DFT results

At the PBE+D3(BJ) level, CdHgSeTe [Pmm2, #25] (on the lattice of HgZnSeTe) shows a lowest optical-branch frequency at the BZ center (negative for an imaginary mode) of -38.72 cm⁻¹.

According to DFT (LDA), a two-dimensional crystal of tantalum(IV) telluride (TaTe2) has a lowest optical-branch frequency at the BZ center (negative for an imaginary mode) of 106.8 cm⁻¹.

At the PET-OMAD-S (machine-learned potential) level, C2SiZr [P6_3mc, #186] shows a lowest optical-branch frequency at the BZ center (negative for an imaginary mode) of 59.89 cm⁻¹.

At the DFT (PBE) level, the zinc cadmium oxide Zn2CdO3 [Cmc2_1, #36] (+3% biaxial strain in the (001) plane) shows a lowest optical-branch frequency at the BZ center (negative for an imaginary mode) of 78.92 cm⁻¹.